Formula & Symmetry & Functional & Result \\
\hline
Lu2SnI2 & P-3m1 & r2SCAN+rVV10 & density 7.18 g/cm3; energy relative to competing phases 20 meV per atom; cohesive energy per atom 4.27 eV per atom; electronic density of states at the Fermi level N(E$_{F}$) 0.05 per eV per atom \\
RbScSe$_{2}$ & No. 166 & DFT (r2SCAN) & density 4.34 g/cm3; energy relative to competing phases -48 meV per atom; cohesive energy per atom 4.31 eV per atom \\